Relaxed structures from a DFT study of these cases:
- the reaction MgCl2* + PEt3(g) → MgCl2(PEt3)* at a top Mg atom (originally bonded to 5 O) on bare MgO(100)
- the reaction MgCl2(PEt3)* + 2 H* (on O) → Mg vacancy holding 2 H + MgCl2(PEt3)(g) at a top Mg atom (originally bonded to 5 O) on bare MgO(100)
- the reaction Mg* + 2 HCl(g) + PEt3(g) → Mg vacancy holding 2 H + MgCl2(PEt3)(g) at a top Mg atom (originally bonded to 5 O) on bare MgO(100)
- the etch reaction MgO(s) + 2 HCl(g) + PEt3(g) → MgCl2(PEt3)(g) + H2O(g) of bulk MgO (Fm-3m)
- a top Mg atom (originally bonded to 5 O) carrying 2 Cl (the surface has 2 H on its O atoms) on bare MgO(100)
- a top Mg atom (originally bonded to 5 O) carrying 2 Cl and 1 PEt3 (the surface has 2 H on its O atoms) on bare MgO(100)

They can include metastable forms and reference structures, such as a clean host or a free molecule. Learned potentials proposed many of the starting structures, and made any amorphous part.

A slab (C6Cl2H17Mg48O48P), relaxed in r2SCAN+rVV10 with the first 32 atoms held:
122
Lattice="11.8655 0 0 0 11.8655 0 0 0 25" pbc="T T F"
O 1.464 1.476 6
O 4.431 1.476 6
O 7.397 1.476 6
O 10.364 1.476 6
Mg 2.948 2.96 6.04
Mg 5.915 2.96 6.04
Mg 8.881 2.96 6.04
Mg 11.847 2.96 6.04
O 1.464 4.442 6
O 4.431 4.442 6
O 7.397 4.442 6
O 10.364 4.442 6
Mg 2.948 5.926 6.04
Mg 5.915 5.926 6.04
Mg 8.881 5.926 6.04
Mg 11.847 5.926 6.04
O 1.464 7.408 6
O 4.431 7.408 6
O 7.397 7.408 6
O 10.364 7.408 6
Mg 2.948 8.892 6.04
Mg 5.915 8.892 6.04
Mg 8.881 8.892 6.04
Mg 11.847 8.892 6.04
O 1.464 10.375 6
O 4.431 10.375 6
O 7.397 10.375 6
O 10.364 10.375 6
Mg 2.948 11.859 6.04
Mg 5.915 11.859 6.04
Mg 8.881 11.859 6.04
Mg 11.847 11.859 6.04
O 5.931 2.959 8.049
O 8.878 0.001 8.133
Mg 1.468 1.463 8.09
Mg 7.352 1.512 8.126
Mg 10.37 1.464 8.097
O 2.931 2.96 8.108
O 8.883 2.958 8.135
O 11.841 2.96 8.1
Mg 7.352 4.406 8.125
Mg 1.468 4.455 8.093
Mg 10.37 4.456 8.097
O 2.947 5.925 8.128
O 8.879 5.919 8.131
O 11.845 5.935 8.108
Mg 1.472 7.412 8.114
Mg 4.429 7.398 8.13
Mg 7.387 7.397 8.136
Mg 10.369 7.419 8.104
O 2.946 8.892 8.121
O 5.913 8.892 8.128
O 8.882 8.892 8.123
O 11.849 8.892 8.113
Mg 1.472 10.371 8.112
Mg 4.429 10.386 8.13
Mg 7.387 10.387 8.138
Mg 10.368 10.365 8.104
O 11.844 11.848 8.105
O 2.948 11.858 8.126
O 5.919 0.011 8.184
Mg 4.471 1.522 8.18
Mg 4.472 4.396 8.181
O 5.918 5.908 8.182
Mg 2.831 2.96 10.123
O 1.429 1.473 10.198
O 10.408 1.465 10.224
Mg 9.033 2.959 10.153
Mg 11.856 2.96 10.159
O 1.43 4.443 10.212
O 10.407 4.454 10.224
Mg 2.916 5.93 10.212
Mg 11.861 5.931 10.181
Mg 8.96 6.005 10.189
O 1.456 7.411 10.238
O 4.412 7.42 10.248
O 7.404 7.405 10.247
O 10.383 7.425 10.233
Mg 2.946 8.892 10.205
Mg 5.914 8.892 10.213
Mg 8.873 8.891 10.204
Mg 11.856 8.892 10.193
O 1.457 10.373 10.237
O 4.412 10.363 10.248
O 7.404 10.379 10.248
O 10.383 10.359 10.232
Mg 8.959 11.779 10.191
Mg 2.918 11.854 10.207
Mg 11.861 11.852 10.176
O 7.612 1.446 10.287
O 4.329 1.486 10.297
O 4.333 4.432 10.297
O 7.614 4.475 10.272
Mg 5.835 5.964 10.318
Mg 5.834 11.82 10.324
H 7.272 1.519 11.204
H 7.271 4.393 11.187
Mg 5.076 2.958 11.49
H 1.29 1.638 12.537
H 3.35 5.682 12.605
H 3.368 0.116 12.704
Cl 6.153 1.075 12.785
H 1.194 4.21 12.825
Cl 6.178 4.825 12.773
H 1.869 6.497 13.164
H 1.856 11.232 13.263
C 1.885 1.532 13.449
C 2.606 5.727 13.406
C 2.572 0.169 13.454
P 3.082 2.932 13.452
C 1.938 4.368 13.613
H 1.215 1.637 14.309
H 3.157 6.052 14.288
H 3.058 11.831 14.41
H 1.411 4.322 14.572
H 4.637 1.991 15.005
C 3.827 2.713 15.131
H 5.068 4.5 15.188
H 3.06 2.239 15.754
C 4.344 3.975 15.81
H 3.53 4.662 16.049
H 4.835 3.712 16.749

A slab (C6Cl2H17Mg48O48P), relaxed in r2SCAN+rVV10 with the first 32 atoms held:
122
Lattice="11.8655 0 0 0 11.8655 0 0 0 25" pbc="T T F"
O 1.464 1.476 6
O 4.431 1.476 6
O 7.397 1.476 6
O 10.364 1.476 6
Mg 2.948 2.96 6.04
Mg 5.915 2.96 6.04
Mg 8.881 2.96 6.04
Mg 11.847 2.96 6.04
O 1.464 4.442 6
O 4.431 4.442 6
O 7.397 4.442 6
O 10.364 4.442 6
Mg 2.948 5.926 6.04
Mg 5.915 5.926 6.04
Mg 8.881 5.926 6.04
Mg 11.847 5.926 6.04
O 1.464 7.408 6
O 4.431 7.408 6
O 7.397 7.408 6
O 10.364 7.408 6
Mg 2.948 8.892 6.04
Mg 5.915 8.892 6.04
Mg 8.881 8.892 6.04
Mg 11.847 8.892 6.04
O 1.464 10.375 6
O 4.431 10.375 6
O 7.397 10.375 6
O 10.364 10.375 6
Mg 2.948 11.859 6.04
Mg 5.915 11.859 6.04
Mg 8.881 11.859 6.04
Mg 11.847 11.859 6.04
O 5.931 2.958 8.05
O 8.876 0.002 8.134
Mg 1.467 1.464 8.091
Mg 7.352 1.511 8.125
Mg 10.371 1.464 8.099
O 2.931 2.96 8.109
O 8.882 2.957 8.136
O 11.84 2.96 8.103
Mg 7.353 4.406 8.125
Mg 1.467 4.453 8.093
Mg 10.371 4.454 8.099
O 2.948 5.926 8.126
O 8.88 5.918 8.13
O 11.845 5.936 8.107
Mg 1.472 7.412 8.112
Mg 4.429 7.399 8.128
Mg 7.388 7.398 8.135
Mg 10.369 7.42 8.104
O 2.946 8.892 8.121
O 5.913 8.893 8.128
O 8.882 8.893 8.124
O 11.851 8.891 8.115
Mg 1.472 10.372 8.112
Mg 4.429 10.386 8.128
Mg 7.387 10.388 8.138
Mg 10.368 10.365 8.104
O 11.844 11.846 8.105
O 2.949 11.857 8.123
O 5.918 0.012 8.185
Mg 4.469 1.523 8.179
Mg 4.471 4.395 8.18
O 5.918 5.909 8.181
Mg 2.823 2.958 10.131
O 1.433 1.463 10.191
O 10.406 1.463 10.221
Mg 9.034 2.957 10.153
Mg 11.855 2.96 10.176
O 1.429 4.445 10.207
O 10.406 4.455 10.226
Mg 2.921 5.929 10.206
Mg 11.861 5.93 10.178
Mg 8.961 6.004 10.187
O 1.459 7.408 10.241
O 4.412 7.422 10.248
O 7.405 7.406 10.245
O 10.383 7.426 10.233
Mg 2.946 8.893 10.205
Mg 5.915 8.895 10.212
Mg 8.874 8.892 10.204
Mg 11.857 8.892 10.196
O 1.46 10.373 10.239
O 4.412 10.365 10.246
O 10.384 10.359 10.232
Mg 8.961 11.779 10.191
Mg 2.92 11.857 10.203
Mg 11.861 11.85 10.175
O 7.609 1.443 10.301
O 4.327 1.491 10.293
O 4.333 4.435 10.292
O 7.616 4.47 10.267
Mg 5.835 5.968 10.316
O 7.404 10.38 10.25
Mg 5.831 11.822 10.325
H 7.272 1.516 11.218
H 7.274 4.401 11.183
Mg 5.082 2.96 11.464
H 0.704 1.991 12.273
H 1.84 5.145 12.582
Cl 6.11 1.105 12.793
Cl 6.18 4.867 12.752
H 0.143 3.534 12.966
H 3.428 5.707 13.096
C 0.454 2.512 13.201
C 2.549 5.136 13.418
P 3.142 3.393 13.529
H 11.461 2.007 13.651
C 1.652 2.487 14.142
H 1.97 1.454 14.314
H 1.609 6.788 14.449
C 1.931 5.766 14.66
H 5.029 2.659 14.82
C 4.24 3.384 15.03
H 4.731 4.359 15.028
H 1.055 5.212 15.004
H 1.375 2.893 15.116
H 2.646 5.812 15.482
H 3.197 2.088 16.441
C 3.617 3.093 16.391
H 2.829 3.799 16.655
H 4.389 3.158 17.16

A slab (C6Cl2H17Mg48O48P), relaxed in r2SCAN+rVV10 with the first 32 atoms held:
122
Lattice="11.8655 0 0 0 11.8655 0 0 0 25" pbc="T T F"
O 1.464 1.476 6
O 4.431 1.476 6
O 7.397 1.476 6
O 10.364 1.476 6
Mg 2.948 2.96 6.04
Mg 5.915 2.96 6.04
Mg 8.881 2.96 6.04
Mg 11.847 2.96 6.04
O 1.464 4.442 6
O 4.431 4.442 6
O 7.397 4.442 6
O 10.364 4.442 6
Mg 2.948 5.926 6.04
Mg 5.915 5.926 6.04
Mg 8.881 5.926 6.04
Mg 11.847 5.926 6.04
O 1.464 7.408 6
O 4.431 7.408 6
O 7.397 7.408 6
O 10.364 7.408 6
Mg 2.948 8.892 6.04
Mg 5.915 8.892 6.04
Mg 8.881 8.892 6.04
Mg 11.847 8.892 6.04
O 1.464 10.375 6
O 4.431 10.375 6
O 7.397 10.375 6
O 10.364 10.375 6
Mg 2.948 11.859 6.04
Mg 5.915 11.859 6.04
Mg 8.881 11.859 6.04
Mg 11.847 11.859 6.04
O 8.877 0.001 8.132
Mg 1.469 1.466 8.094
Mg 7.352 1.511 8.123
Mg 10.372 1.464 8.099
O 2.931 2.96 8.114
O 5.931 2.96 8.053
O 8.88 2.959 8.138
O 11.839 2.96 8.105
Mg 7.353 4.408 8.122
Mg 1.468 4.451 8.095
Mg 10.372 4.453 8.1
O 2.949 5.926 8.124
O 8.879 5.917 8.132
O 11.844 5.935 8.107
Mg 1.472 7.412 8.111
Mg 4.429 7.399 8.127
Mg 7.388 7.398 8.136
Mg 10.37 7.419 8.103
O 2.947 8.892 8.119
O 5.913 8.892 8.128
O 8.882 8.892 8.123
O 11.85 8.892 8.112
Mg 1.473 10.372 8.111
Mg 4.43 10.386 8.127
Mg 7.387 10.387 8.137
Mg 10.369 10.364 8.103
O 11.844 11.846 8.104
O 2.95 11.857 8.123
O 5.919 0.011 8.183
Mg 4.466 1.524 8.178
Mg 4.467 4.395 8.179
O 5.919 5.91 8.182
O 1.433 1.461 10.192
O 10.404 1.461 10.22
Mg 2.819 2.959 10.155
Mg 9.034 2.957 10.155
Mg 11.857 2.958 10.182
O 1.431 4.448 10.206
O 10.406 4.456 10.23
Mg 2.919 5.929 10.2
Mg 11.862 5.935 10.178
Mg 8.962 6.004 10.188
O 1.461 7.412 10.232
O 4.412 7.422 10.248
O 7.405 7.405 10.247
O 10.384 7.426 10.231
Mg 2.946 8.893 10.201
Mg 5.914 8.894 10.212
Mg 8.875 8.892 10.203
Mg 11.858 8.892 10.193
O 1.46 10.372 10.238
O 4.412 10.364 10.245
O 7.404 10.38 10.25
O 10.384 10.357 10.231
Mg 8.962 11.78 10.189
Mg 11.862 11.849 10.172
Mg 2.921 11.857 10.202
O 7.607 1.444 10.294
O 4.332 1.489 10.286
O 4.337 4.438 10.286
O 7.611 4.469 10.285
Mg 5.835 5.971 10.314
Mg 5.834 11.819 10.318
H 7.278 1.505 11.217
H 7.286 4.419 11.209
Mg 5.13 2.963 11.404
H 0.613 1.834 12.315
H 0.962 5.344 12.475
Cl 6.116 1.126 12.779
H 11.776 3.396 12.796
Cl 6.148 4.855 12.764
H 3.44 5.67 13.036
C 0.279 2.435 13.165
P 2.992 3.363 13.513
C 1.309 5.688 13.452
H 1.276 6.779 13.459
H 11.297 1.924 13.629
C 2.727 5.192 13.715
C 1.424 2.606 14.156
H 0.605 5.326 14.204
H 1.728 1.621 14.525
H 3.042 5.481 14.721
H 4.35 1.904 14.833
H 5.028 3.504 14.763
C 4.098 2.962 14.943
H 1.099 3.174 15.032
C 3.568 3.245 16.344
H 3.256 4.284 16.47
H 2.719 2.609 16.598
H 4.351 3.053 17.08

A slab (C6Cl2H17Mg48O48P), relaxed in r2SCAN+rVV10 with the first 32 atoms held:
122
Lattice="11.8655 0 0 0 11.8655 0 0 0 25" pbc="T T F"
O 1.464 1.476 6
O 4.431 1.476 6
O 7.397 1.476 6
O 10.364 1.476 6
Mg 2.948 2.96 6.04
Mg 5.915 2.96 6.04
Mg 8.881 2.96 6.04
Mg 11.847 2.96 6.04
O 1.464 4.442 6
O 4.431 4.442 6
O 7.397 4.442 6
O 10.364 4.442 6
Mg 2.948 5.926 6.04
Mg 5.915 5.926 6.04
Mg 8.881 5.926 6.04
Mg 11.847 5.926 6.04
O 1.464 7.408 6
O 4.431 7.408 6
O 7.397 7.408 6
O 10.364 7.408 6
Mg 2.948 8.892 6.04
Mg 5.915 8.892 6.04
Mg 8.881 8.892 6.04
Mg 11.847 8.892 6.04
O 1.464 10.375 6
O 4.431 10.375 6
O 7.397 10.375 6
O 10.364 10.375 6
Mg 2.948 11.859 6.04
Mg 5.915 11.859 6.04
Mg 8.881 11.859 6.04
Mg 11.847 11.859 6.04
O 5.916 2.98 8.047
O 8.876 0.006 8.135
Mg 1.479 1.468 8.124
Mg 10.361 1.463 8.114
O 11.844 2.961 8.124
Mg 1.481 4.431 8.133
Mg 4.463 4.391 8.126
Mg 7.354 4.398 8.099
Mg 10.365 4.44 8.119
O 2.96 5.92 8.133
O 5.921 5.919 8.145
O 8.869 5.913 8.143
O 11.845 5.926 8.123
Mg 1.458 7.417 8.104
Mg 4.419 7.421 8.1
Mg 7.41 7.422 8.1
Mg 10.376 7.421 8.106
O 2.934 8.883 8.101
O 5.919 8.877 8.101
O 8.895 8.884 8.106
O 11.845 8.894 8.115
Mg 1.465 10.381 8.113
Mg 4.423 10.384 8.103
Mg 7.403 10.385 8.104
Mg 10.362 10.384 8.118
O 5.921 11.849 8.141
O 2.942 11.857 8.12
O 11.843 11.855 8.116
Mg 4.478 1.507 8.194
Mg 7.333 1.511 8.194
O 2.96 2.967 8.179
O 8.869 2.972 8.153
O 1.436 1.452 10.237
O 10.376 1.469 10.238
Mg 8.936 2.889 10.184
Mg 11.856 2.952 10.2
O 1.469 4.449 10.24
Mg 11.859 5.923 10.2
Mg 2.878 6.004 10.187
Mg 8.968 6.008 10.187
Mg 5.918 6.085 10.157
O 1.451 7.424 10.232
O 4.422 7.445 10.221
O 7.419 7.429 10.233
O 10.384 7.425 10.24
Mg 2.946 8.908 10.182
Mg 5.911 8.911 10.18
Mg 8.886 8.916 10.184
Mg 11.851 8.906 10.198
O 4.408 10.321 10.171
O 7.42 10.334 10.174
O 1.457 10.367 10.234
O 10.366 10.376 10.242
Mg 5.905 11.694 10.245
Mg 2.948 11.819 10.216
Mg 8.869 11.841 10.227
Mg 11.846 11.854 10.2
O 4.401 1.394 10.264
Mg 2.889 2.859 10.316
O 10.36 4.444 10.26
O 7.486 4.591 10.334
O 4.434 4.66 10.309
O 7.419 1.488 10.357
H 7.116 4.151 11.113
H 4.419 4.304 11.223
Mg 5.782 2.052 11.538
H 5.543 5.847 12.569
H 8.164 5.66 12.696
Cl 5.946 0.007 12.779
Cl 3.826 3.183 12.771
H 9.53 3.468 12.776
H 8.689 1.02 12.953
H 6.4 7.268 13.193
C 6.186 6.214 13.377
P 7.244 3.572 13.474
C 7.473 5.408 13.507
C 9.005 3.054 13.65
H 10.29 1.314 13.657
C 9.228 1.547 13.742
H 5.576 6.145 14.278
H 7.99 5.665 14.437
H 9.43 3.569 14.519
H 8.87 1.151 14.692
H 5.222 1.632 14.922
C 6.503 3.363 15.151
H 5.655 4.053 15.162
H 6.815 1.235 15.537
C 6.022 1.981 15.571
H 7.249 3.756 15.853
H 5.644 2.028 16.594
